Relaxed structures from a DFT study of interstitial O near the interface of amorphous Al2O3 on amorphous InGa3Zn2O8

They can include metastable forms and reference structures, such as a clean host or a free molecule. Learned potentials proposed many of the starting structures, and made any amorphous part.

A periodic cell (Al52Ga30In10O159Zn20), relaxed in r2SCAN:
271
Lattice="11 0 0 0 11 0 0 0 25.3497" pbc="T T T"
O 7.849 9.369 0.2
Ga 8.319 3.925 0.273
O 0.274 9.909 0.275
In 2.499 3.899 0.431
O 5.572 7.198 0.641
Zn 7.514 0.309 0.653
Zn 3.588 0.675 0.692
Ga 9.57 9.094 0.92
Ga 5.522 5.248 0.956
Ga 3.442 7.357 0.98
O 3.667 5.477 1.123
O 8.936 5.498 1.106
O 5.793 3.207 1.196
O 1.518 7.734 1.169
In 10.986 6.202 1.26
O 8.982 2.849 1.622
O 2.989 2.292 1.68
Zn 10.927 2.871 1.716
O 3.281 10.084 1.715
O 0.342 0.989 1.77
Zn 1.425 9.701 1.905
O 8.971 10.553 2.114
O 6.266 0.356 2.164
O 0.788 4.468 2.322
O 9.86 7.796 2.32
Ga 6.037 2.099 2.612
O 5.989 5.535 2.784
Zn 8.285 6.393 2.759
O 3.929 7.809 2.768
O 7.244 8.001 3.065
Ga 10.262 0.369 3.171
Zn 8.717 3.645 3.328
Ga 5.613 7.306 3.37
Ga 3.837 9.849 3.444
Ga 2.825 2.011 3.465
In 7.28 10.019 3.456
O 0.368 9.829 3.6
O 0.937 6.716 3.849
O 7.275 2.438 3.937
O 4.649 2.539 3.862
Zn 4.779 4.578 3.908
Ga 10.695 8.069 3.967
O 2.853 0.333 4.116
Ga 1.269 4.807 4.083
O 9.998 1.88 4.27
O 8.703 5.244 4.3
Zn 2.783 7.134 4.314
O 5.412 9.735 4.377
O 1.755 2.946 4.582
O 3.105 5.216 4.661
O 8.682 10.68 4.899
O 2.944 8.909 5.033
Zn 1.597 10.351 5.143
Ga 8.302 1.513 5.219
O 5.15 7.218 5.183
Ga 5.49 2.442 5.568
O 5.905 4.257 5.61
O 10.022 7.99 5.641
O 0.52 4.699 5.827
Zn 10.697 2.904 5.894
Ga 4.606 8.853 5.991
O 6.644 1.116 6.098
In 7.805 4.994 6.228
Zn 4.794 5.839 6.419
O 8.746 2.861 6.495
In 2.43 3.844 6.552
Zn 10.756 6.328 6.616
O 4.055 2.439 6.742
In 9.137 9.583 6.698
O 0.531 10.286 6.688
O 4.534 10.45 6.995
O 7.099 9.163 7.203
Ga 6.311 10.805 7.417
O 0.954 2.443 7.454
O 9.199 5.725 7.493
O 1.343 7.057 7.492
O 6.309 6.008 7.648
O 3.626 5.088 7.746
Zn 1.468 0.55 7.841
O 4.213 8.058 7.804
Ga 0.853 8.746 7.792
O 8.865 0.259 8.074
Ga 4.452 1.94 8.464
In 8.053 2.221 8.493
O 10.116 8.871 8.502
O 6.137 1.189 8.696
Zn 2.91 6.707 8.713
Ga 3.859 9.806 8.693
In 6.192 7.822 8.782
O 3.169 0.757 8.925
O 2.017 9.591 8.886
Ga 5.471 4.833 8.972
O 7.147 4.008 9.087
Ga 0.385 2.747 9.239
Zn 8.809 5.143 9.279
O 9.66 3.228 9.521
O 5.522 9.73 9.598
O 0.272 0.869 9.71
O 4.51 3.308 9.683
O 1.644 3.964 9.815
Ga 9.609 10.925 9.787
O 4.882 6.308 9.966
O 7.808 7.279 9.968
Ga 9.522 7.912 9.955
O 10.152 6.251 10.333
Zn 1.98 0.126 10.448
O 8.223 1.01 10.546
Zn 6.3 0.266 10.586
O 2.225 6.94 10.663
Ga 3.088 3.332 10.852
O 9.779 9.48 11.018
In 0.819 5.432 11.184
O 3.029 9.804 11.315
O 2.402 1.779 11.564
In 9.137 2.593 11.663
Zn 7.794 6.31 11.739
Ga 4.376 6.409 11.76
Ga 2.221 8.324 11.948
O 10.95 3.6 11.975
O 3.514 4.691 12.044
O 5.317 1.048 12.051
O 8.2 4.476 12.127
O 6.044 6.95 12.392
Zn 3.794 10.963 12.688
O 10.264 1.1 12.844
Ga 1.071 1.494 12.868
Ga 9.837 9.088 12.875
O 8.524 7.779 12.982
O 0.63 8.31 12.985
O 3.473 7.465 13.056
O 0.748 5.631 13.323
Ga 6.173 1.899 13.4
O 1.918 0.009 13.541
Ga 6.748 8.264 13.516
O 8.019 2.163 13.617
O 5.979 3.718 13.649
Al 0.069 4.07 13.692
O 6.88 10.061 13.72
Al 7.814 4.105 13.813
Zn 4.109 4.174 13.769
O 1.272 2.846 14.067
O 4.518 9.978 14.246
Al 0.784 7.068 14.285
O 9.762 10.008 14.469
Ga 9.345 0.901 14.589
O 9.551 4.091 14.598
O 7.505 5.607 14.793
Al 3.827 7.529 14.934
O 3.422 9.342 15.029
O 5.504 1.41 15.101
O 4.231 5.726 15.066
O 5.812 7.628 15.112
Al 2.04 10.522 15.207
Al 6.248 10.75 15.223
O 10.397 7.256 15.322
O 2.138 6.854 15.352
O 3.303 3.454 15.488
Al 5.91 5.792 15.64
Al 8.843 6.452 15.68
Al 1.438 2.543 15.831
O 7.939 0.346 15.86
O 10.521 1.907 15.883
Al 2.575 5.139 15.876
Al 10.01 8.964 15.949
O 2.311 1.023 16.037
O 0.752 9.612 16.043
O 0.875 4.302 16.109
O 8.35 8.164 16.109
Al 4.801 2.708 16.154
Al 9.82 3.548 16.382
O 5.845 4.126 16.482
O 5.751 9.763 16.608
Al 6.696 8.22 16.728
O 8.128 2.846 16.948
O 9.015 5.173 16.939
O 4.055 7.691 17.076
O 6.706 6.376 17.204
Al 7.977 1.159 17.429
Al 7.358 4.392 17.369
O 2.702 5.273 17.627
Al 4.351 9.332 17.583
O 2.918 10.242 17.552
O 4.39 1.957 17.665
O 1.598 2.543 17.806
Al 1.203 9.62 17.772
Al 2.748 1.067 17.894
Al 2.878 6.934 18.139
O 10.263 9.107 18.094
O 10.367 3.475 18.207
Al 1.216 4.347 18.203
O 1.479 7.977 18.297
O 6.605 0.577 18.391
O 9.43 0.818 18.416
Al 10.979 1.809 18.525
O 0.189 5.765 18.535
O 6.926 8.521 18.498
O 0.944 0.198 18.585
Al 9.55 5.064 18.929
Al 7.317 6.803 18.938
Al 10.806 7.447 18.966
O 7.572 4.754 19.094
O 9.057 6.858 19.111
Al 5.226 1.534 19.209
Al 9.582 10.289 19.316
O 4.695 9.355 19.397
Al 6.504 9.996 19.529
O 3.438 0.94 19.652
O 3.534 6.796 19.763
O 1.906 4.279 20.037
O 6.035 6.41 20.114
O 6.072 2.826 20.185
O 8.117 10.218 20.249
O 0.518 1.896 20.251
Al 1.083 0.163 20.463
Al 6.224 4.638 20.52
Al 4.95 7.792 20.545
O 5.673 0.374 20.621
O 2.204 9.755 20.582
O 9.886 4.723 20.659
O 0.253 7.481 20.694
Al 3.877 10.508 20.686
Al 3.009 5.47 20.791
O 10.56 10.296 20.76
Al 1.371 3.049 21.204
O 6.322 8.797 21.233
O 4.436 4.561 21.347
Al 0.147 5.815 21.544
Al 1.802 8.168 21.513
Al 6.671 1.689 21.555
O 3.718 8.268 21.82
O 1.915 6.272 21.927
Al 7.697 9.657 21.881
O 8.351 2.371 21.951
O 7.269 4.873 22.022
Al 8.948 4.223 22.086
O 2.742 2.459 22.234
O 1.077 0.414 22.27
O 0.501 3.991 22.393
O 3.955 10.949 22.506
Al 4.201 3.376 22.646
Al 10.701 10.207 22.582
O 9.158 9.08 22.722
O 7.08 0.139 22.761
O 9.861 5.98 22.809
O 5.69 2.444 22.856
O 0.889 8.841 23.025
Al 2.533 0.85 23.051
O 5.079 6.414 23.301
Al 6.637 5.768 23.416
Al 4.267 7.917 23.44
Al 9.326 7.475 23.534
Al 5.432 10.833 23.514
Al 8.756 1.744 23.57
O 10.054 0.56 23.908
O 9.324 3.608 23.926
O 7.634 7.135 23.969
O 5.494 9.131 24.023
Al 0.097 3.99 24.071
O 4.087 3.487 24.414
O 2.958 8.038 24.606
O 2.149 0.577 24.711
Al 5.739 2.592 24.764
O 6.689 4.614 24.816
Al 1.122 8.407 24.772
O 5.178 0.851 24.929
O 7.567 1.954 24.88
O 0.953 5.197 24.996
O 10.329 7.718 24.978
Al 6.645 8.205 25.023
O 0.578 2.629 25.102
Al 0.448 0.768 25.257

A periodic cell (Al52Ga30In10O159Zn20), relaxed in r2SCAN:
271
Lattice="11 0 0 0 11 0 0 0 25.3497" pbc="T T T"
Ga 8.345 3.911 0.226
O 7.855 9.377 0.223
O 0.264 9.9 0.28
In 2.494 3.901 0.44
Zn 7.569 0.33 0.714
Zn 3.577 0.679 0.672
O 5.592 7.203 0.737
Ga 5.525 5.238 0.949
Ga 9.572 9.084 0.931
Ga 3.417 7.345 0.995
O 5.77 3.191 1.197
O 3.668 5.472 1.152
O 8.938 5.463 1.165
O 1.497 7.726 1.193
In 10.974 6.184 1.257
O 8.963 2.821 1.6
O 2.97 2.286 1.677
Zn 10.911 2.85 1.709
O 3.28 10.101 1.716
O 0.348 0.969 1.766
Zn 1.426 9.715 1.899
O 8.983 10.55 2.134
O 6.277 0.35 2.181
O 0.775 4.449 2.331
O 9.869 7.798 2.338
Ga 6.048 2.097 2.605
O 6.009 5.508 2.782
Zn 8.301 6.421 2.766
O 3.917 7.821 2.77
O 7.253 8.008 3.087
Ga 10.287 0.357 3.179
Zn 8.687 3.712 3.249
Ga 5.617 7.29 3.297
Ga 3.845 9.853 3.436
Ga 2.829 2.003 3.461
In 7.293 10.019 3.48
O 0.394 9.827 3.621
O 4.656 2.539 3.852
O 7.299 2.469 3.916
Zn 4.784 4.573 3.891
O 0.956 6.705 3.865
Ga 10.726 8.065 3.969
O 2.87 0.333 4.13
Ga 1.272 4.801 4.081
O 10.043 1.869 4.271
O 8.74 5.26 4.298
Zn 2.802 7.121 4.31
O 5.417 9.752 4.38
O 1.764 2.937 4.589
O 3.118 5.2 4.659
O 8.719 10.686 4.9
O 2.952 8.897 5.032
O 5.166 7.21 5.137
Ga 8.345 1.538 5.177
Zn 1.624 10.344 5.161
Ga 5.521 2.451 5.539
O 5.941 4.257 5.602
O 10.083 8.002 5.659
O 0.553 4.703 5.841
Zn 10.748 2.896 5.872
O 6.676 1.111 6.023
Ga 4.617 8.834 5.953
In 7.854 5 6.208
Zn 4.842 5.839 6.383
O 8.781 2.876 6.477
In 2.471 3.841 6.529
Zn 10.81 6.342 6.628
O 4.089 2.42 6.72
In 9.22 9.604 6.696
O 0.647 10.269 6.763
O 4.573 10.428 6.974
O 7.181 9.182 7.211
Ga 6.353 10.807 7.315
O 1.001 2.449 7.458
O 9.236 5.745 7.489
O 6.358 6.01 7.621
O 1.38 7.054 7.559
O 3.688 5.07 7.717
O 4.259 8.043 7.771
Zn 1.516 0.572 7.895
Ga 0.936 8.752 7.885
O 8.987 0.297 8.032
Ga 4.506 1.914 8.429
In 8.127 2.232 8.463
O 10.172 8.895 8.53
O 6.204 1.178 8.617
Zn 2.973 6.676 8.707
In 6.238 7.825 8.74
Ga 3.922 9.777 8.671
O 3.243 0.71 8.906
Ga 5.51 4.824 8.924
O 2.109 9.507 9.048
O 7.189 4.002 9.081
Ga 0.435 2.745 9.237
Zn 8.844 5.157 9.264
O 9.717 3.252 9.541
O 4.55 3.293 9.64
O 5.561 9.701 9.613
O 0.368 0.859 9.717
Ga 9.705 10.933 9.75
O 1.643 4.034 9.787
O 4.879 6.284 9.917
O 7.833 7.269 9.948
Ga 9.544 7.914 9.951
O 10.176 6.26 10.359
Zn 2.2 0.11 10.535
Zn 6.423 0.275 10.459
O 8.302 1.026 10.483
O 2.297 6.904 10.725
Ga 3.114 3.373 10.772
O 9.784 9.489 11.005
In 0.817 5.407 11.22
O 2.338 1.856 11.413
O 3.197 9.755 11.447
In 9.12 2.639 11.649
Zn 7.736 6.326 11.706
Ga 4.287 6.4 11.693
O 5.476 1.053 11.934
O 3.49 4.673 12.033
Ga 2.215 8.332 11.959
O 10.995 3.541 12.08
O 8.188 4.507 12.12
O 5.972 6.925 12.34
Ga 0.964 1.724 12.639
Zn 4.449 10.532 12.701
O 10.222 1.089 12.776
Ga 9.813 9.124 12.845
O 8.4 7.903 12.944
O 0.604 8.342 12.983
O 3.462 7.468 13.06
Ga 6.141 1.962 13.334
O 0.665 5.665 13.31
O 1.659 0.013 13.375
Ga 6.636 8.187 13.522
O 7.992 2.174 13.598
O 5.946 3.754 13.645
O 3.066 0.463 13.735
O 6.184 9.996 13.717
Zn 4.042 4.143 13.769
Al 7.807 4.133 13.811
Al 0.137 4.096 13.888
O 1.318 2.775 14.051
Al 0.703 7.092 14.289
O 9.652 10.049 14.423
Ga 9.413 0.982 14.542
O 9.502 4.067 14.588
O 7.467 5.643 14.772
Al 3.707 7.484 14.88
O 4.167 5.696 15.05
O 5.475 1.41 15.054
O 5.74 7.606 15.1
O 3.332 9.258 15.144
Al 2.067 10.536 15.094
O 2.055 6.81 15.329
O 10.306 7.309 15.304
Al 6.37 10.874 15.274
O 3.26 3.434 15.52
Al 5.852 5.784 15.626
Al 8.751 6.516 15.721
O 7.982 0.388 15.833
Al 1.45 2.515 15.82
O 10.495 1.926 15.869
O 0.793 4.306 15.855
Al 2.506 5.13 15.879
Al 9.956 9.026 15.934
O 0.695 9.681 15.989
O 2.206 0.954 16.117
O 8.254 8.245 16.071
Al 4.773 2.71 16.152
Al 9.806 3.588 16.377
O 5.822 4.128 16.477
O 5.722 9.815 16.497
Al 6.591 8.228 16.731
Al 4.063 9.352 16.771
O 8.114 2.882 16.942
O 9.001 5.204 16.924
O 4.087 7.637 17.042
O 6.707 6.383 17.173
Al 7.999 1.208 17.425
Al 7.338 4.43 17.368
O 4.353 1.948 17.647
O 2.613 5.3 17.624
Al 1.177 9.653 17.726
O 2.935 10.215 17.681
O 1.581 2.605 17.786
Al 2.715 1.046 17.927
O 10.235 9.141 18.068
O 10.354 3.492 18.195
Al 2.894 6.978 18.157
O 1.447 7.985 18.215
O 6.583 0.627 18.309
O 9.405 0.824 18.441
Al 1.241 4.351 18.373
Al 10.964 1.826 18.53
O 6.895 8.559 18.454
O 0.942 0.231 18.579
O 0.175 5.753 18.582
Al 7.301 6.856 18.926
Al 10.81 7.463 18.943
Al 9.517 5.083 18.952
O 7.569 4.799 19.085
O 9.049 6.895 19.078
Al 5.191 1.577 19.201
Al 9.514 10.266 19.324
Al 6.436 10.085 19.376
O 4.783 9.371 19.65
O 3.448 0.97 19.677
O 3.498 6.814 19.788
O 6.02 2.931 20.122
O 1.93 4.263 20.092
O 6.008 6.456 20.08
O 0.517 1.917 20.246
O 8.022 10.093 20.215
Al 1.044 0.166 20.468
Al 6.202 4.718 20.526
O 5.775 0.483 20.61
Al 4.962 7.848 20.635
O 2.167 9.761 20.595
O 9.847 4.724 20.673
O 0.254 7.516 20.665
Al 3.84 10.497 20.671
Al 2.993 5.51 20.84
O 10.497 10.338 20.76
Al 1.353 3.037 21.259
O 4.425 4.616 21.396
Al 6.631 1.835 21.475
Al 0.099 5.851 21.535
Al 1.792 8.167 21.533
O 6.314 8.59 21.609
O 1.851 6.265 21.945
O 3.654 8.206 21.889
Al 7.673 9.578 21.882
O 8.312 2.358 21.97
O 7.247 4.895 22.029
Al 8.939 4.229 22.147
O 1.066 0.423 22.266
O 2.74 2.461 22.261
O 0.455 3.983 22.405
O 3.981 10.942 22.48
Al 10.687 10.19 22.585
Al 4.186 3.405 22.67
O 9.161 9.067 22.714
O 7.166 0.109 22.84
O 5.681 2.472 22.841
O 9.832 6.053 22.764
Al 2.542 0.83 23.043
O 0.879 8.844 23.036
Al 6.633 5.78 23.446
O 5.056 6.396 23.445
Al 8.502 1.365 23.457
Al 4.27 7.92 23.487
Al 5.44 10.813 23.525
Al 9.3 7.488 23.556
O 10.004 0.482 23.876
O 9.297 3.783 23.945
O 7.631 7.124 24.049
Al 0.064 3.969 24.086
O 5.439 9.153 24.148
O 4.081 3.497 24.431
O 2.938 8.028 24.637
O 2.131 0.557 24.697
Al 5.738 2.602 24.767
O 6.679 4.593 24.827
Al 1.11 8.398 24.782
O 5.148 0.875 24.898
O 7.562 1.92 24.863
O 0.951 5.169 25.006
O 10.322 7.706 24.994
O 0.533 2.597 25.096
Al 6.633 8.21 25.076
Al 0.424 0.754 25.238

A periodic cell (Al52Ga30In10O159Zn20, charge +1, net moment 1 μB), relaxed in r2SCAN:
271
Lattice="11 0 0 0 11 0 0 0 25.3497" pbc="T T T"
Ga 8.34 3.916 0.214
O 7.848 9.384 0.216
O 0.264 9.909 0.282
In 2.491 3.909 0.43
Zn 7.547 0.331 0.706
Zn 3.569 0.694 0.679
O 5.578 7.207 0.696
Ga 5.522 5.242 0.94
Ga 9.568 9.098 0.922
Ga 3.43 7.352 0.981
O 3.666 5.477 1.146
O 8.932 5.477 1.14
O 5.769 3.202 1.191
In 10.972 6.198 1.248
O 1.505 7.734 1.184
O 8.961 2.838 1.595
O 2.966 2.302 1.679
Zn 10.909 2.868 1.702
O 3.277 10.117 1.726
O 0.349 0.988 1.76
Zn 1.428 9.709 1.899
O 8.979 10.562 2.13
O 6.269 0.366 2.185
O 0.764 4.469 2.331
O 9.866 7.812 2.33
Ga 6.043 2.114 2.603
Zn 8.296 6.441 2.739
O 6.01 5.524 2.769
O 3.929 7.832 2.759
O 7.246 8.027 3.063
Ga 10.29 0.373 3.162
Zn 8.671 3.746 3.229
Ga 5.619 7.301 3.301
Ga 3.853 9.884 3.44
Ga 2.821 2.022 3.462
In 7.293 10.033 3.471
O 0.389 9.842 3.622
O 4.649 2.567 3.847
O 7.293 2.498 3.912
Zn 4.773 4.6 3.875
O 0.947 6.729 3.863
Ga 10.712 8.083 3.964
O 2.872 0.357 4.144
Ga 1.263 4.829 4.075
O 10.045 1.873 4.267
O 8.74 5.29 4.282
Zn 2.795 7.143 4.277
O 5.421 9.778 4.392
O 1.756 2.963 4.589
O 3.114 5.226 4.659
O 8.692 10.704 4.912
O 2.957 8.908 5.02
O 5.188 7.228 5.141
Ga 8.349 1.565 5.162
Zn 1.622 10.344 5.154
Ga 5.518 2.494 5.528
O 5.936 4.298 5.596
O 10.079 8.03 5.66
Zn 10.751 2.929 5.841
O 0.552 4.739 5.84
Ga 4.612 8.841 5.945
O 6.679 1.166 6.028
In 7.854 5.032 6.188
Zn 4.84 5.865 6.389
O 8.784 2.912 6.461
In 2.476 3.879 6.513
Zn 10.809 6.375 6.628
O 4.089 2.446 6.718
In 9.214 9.623 6.694
O 0.7 10.278 6.793
O 4.571 10.437 6.974
O 7.179 9.215 7.253
Ga 6.348 10.836 7.264
O 0.999 2.493 7.443
O 9.222 5.788 7.485
O 6.352 6.03 7.641
O 1.355 7.082 7.599
O 3.686 5.093 7.729
Zn 1.535 0.64 7.844
O 4.249 8.055 7.767
Ga 0.954 8.787 7.941
O 9.013 0.332 8.005
Ga 4.503 1.921 8.42
In 8.117 2.238 8.433
O 6.194 1.162 8.617
O 10.172 8.954 8.555
Zn 2.955 6.689 8.729
Ga 3.921 9.784 8.661
In 6.218 7.848 8.752
O 3.229 0.716 8.885
Ga 5.493 4.837 8.917
O 7.169 3.998 9.076
O 2.139 9.472 9.147
Ga 0.417 2.762 9.211
Zn 8.818 5.149 9.233
O 9.7 3.257 9.536
O 4.542 3.294 9.639
O 0.372 0.879 9.703
O 5.487 9.679 9.707
Ga 9.724 10.925 9.718
O 1.618 4.041 9.807
O 4.859 6.293 9.938
Ga 9.525 7.938 9.947
O 7.804 7.343 9.974
Zn 6.436 0.265 10.435
O 10.087 6.261 10.391
Zn 2.187 0.113 10.505
O 8.306 1.005 10.467
O 2.202 6.914 10.706
Ga 3.106 3.392 10.765
O 9.81 9.498 11.015
In 0.762 5.422 11.204
O 2.342 1.858 11.409
In 9.092 2.616 11.631
O 3.104 9.835 11.614
Zn 7.829 6.316 11.688
Ga 4.391 6.356 11.735
O 5.497 0.992 11.963
O 3.521 4.669 12.04
Ga 2.228 8.289 11.952
O 10.961 3.546 12.086
O 8.187 4.479 12.123
O 6.058 6.861 12.38
Ga 0.911 1.845 12.552
Zn 4.603 10.374 12.632
O 10.264 1.051 12.764
Ga 9.845 9.137 12.843
O 3.535 7.469 13.024
O 8.466 7.878 12.967
O 0.649 8.39 13.036
O 0.619 5.687 13.293
Ga 6.163 1.925 13.351
O 1.821 0.141 13.582
O 8.018 2.136 13.595
Ga 6.712 8.12 13.567
O 3.111 0.539 13.667
O 5.963 3.715 13.653
O 6.218 9.938 13.734
Zn 4.06 4.115 13.77
Al 7.808 4.124 13.813
Al 0.137 4.121 13.922
O 1.332 2.79 14.02
Al 0.697 7.095 14.297
O 9.668 10.042 14.434
Ga 9.425 0.969 14.54
O 9.493 4.058 14.603
O 7.467 5.634 14.778
Al 3.74 7.474 14.859
O 4.181 5.682 15.037
O 5.488 1.376 15.062
O 5.747 7.587 15.118
O 3.376 9.262 15.129
O 2.08 6.814 15.292
O 10.311 7.29 15.334
Al 2.05 10.428 15.302
Al 6.384 10.841 15.292
O 3.274 3.422 15.51
Al 5.856 5.765 15.643
Al 8.759 6.482 15.735
O 7.993 0.358 15.846
O 10.512 1.923 15.848
Al 1.453 2.528 15.796
O 0.812 4.321 15.81
Al 2.523 5.129 15.862
Al 9.924 9.002 15.94
O 2.257 0.98 16.057
O 8.248 8.218 16.075
O 0.65 9.645 16.055
Al 4.78 2.687 16.155
Al 9.773 3.552 16.386
O 5.821 4.108 16.482
O 5.736 9.784 16.515
Al 6.6 8.199 16.764
Al 4.088 9.318 16.805
O 8.1 2.848 16.947
O 8.989 5.172 16.936
O 4.077 7.607 17.041
O 6.704 6.359 17.19
Al 7.984 1.174 17.444
Al 7.329 4.399 17.388
O 4.351 1.921 17.643
O 2.608 5.282 17.608
O 2.865 10.202 17.567
O 1.577 2.594 17.759
Al 1.125 9.612 17.805
Al 2.707 1.044 17.918
O 10.232 9.117 18.122
O 10.35 3.471 18.186
Al 2.887 6.949 18.16
O 1.441 7.949 18.241
O 6.575 0.588 18.327
O 9.412 0.81 18.432
Al 1.247 4.337 18.378
Al 10.96 1.815 18.533
O 6.903 8.527 18.483
O 0.944 0.231 18.575
O 0.17 5.726 18.586
Al 9.515 5.052 18.966
Al 7.299 6.822 18.954
Al 10.796 7.428 18.972
O 7.564 4.766 19.101
O 9.044 6.858 19.09
Al 5.185 1.536 19.201
Al 9.512 10.27 19.343
Al 6.421 10.031 19.436
O 4.724 9.35 19.569
O 3.429 0.93 19.653
O 3.503 6.785 19.781
O 6.013 2.886 20.127
O 1.94 4.251 20.086
O 5.999 6.426 20.093
O 0.521 1.918 20.241
O 8.029 10.135 20.225
Al 1.047 0.17 20.475
Al 6.187 4.681 20.535
O 5.733 0.437 20.617
Al 4.939 7.832 20.591
O 2.144 9.745 20.571
O 9.852 4.697 20.685
O 0.239 7.49 20.687
Al 3.831 10.463 20.669
Al 2.999 5.494 20.849
O 10.502 10.342 20.767
Al 1.36 3.03 21.26
O 4.425 4.587 21.39
Al 6.626 1.784 21.483
Al 1.778 8.161 21.534
O 6.306 8.661 21.474
Al 0.107 5.824 21.563
O 1.865 6.266 21.948
O 3.654 8.232 21.859
Al 7.676 9.597 21.881
O 8.306 2.35 21.954
O 7.239 4.878 22.026
Al 8.916 4.201 22.138
O 1.066 0.423 22.267
O 2.744 2.446 22.253
O 0.488 3.997 22.408
O 3.964 10.93 22.48
Al 10.683 10.196 22.591
Al 4.187 3.383 22.667
O 9.155 9.068 22.712
O 7.159 0.13 22.824
O 5.675 2.443 22.841
O 9.835 6.033 22.785
Al 2.539 0.825 23.048
O 0.876 8.848 23.034
Al 6.625 5.782 23.431
O 5.055 6.411 23.382
Al 8.515 1.396 23.463
Al 4.262 7.929 23.462
Al 5.43 10.827 23.516
Al 9.302 7.485 23.55
O 10.004 0.49 23.877
O 9.296 3.74 23.928
O 7.623 7.135 24.018
Al 0.061 3.977 24.08
O 5.459 9.152 24.093
O 4.082 3.495 24.425
O 2.943 8.042 24.623
O 2.13 0.561 24.702
Al 5.733 2.597 24.767
O 6.675 4.602 24.815
Al 1.112 8.408 24.78
O 5.145 0.868 24.906
O 7.554 1.925 24.865
O 0.945 5.179 25.002
O 10.32 7.718 24.99
O 0.539 2.608 25.091
Al 6.632 8.217 25.054
Al 0.424 0.764 25.24
